Calculated properties

TiS2 (titanium disulfide), sheet, lattice fixed to that of TiSe2; r2SCAN; electron affinity (EA) 5.7 eV
PtSSe, sheet; r2SCAN (remark: doubtful); electron affinity (EA) 4.1 eV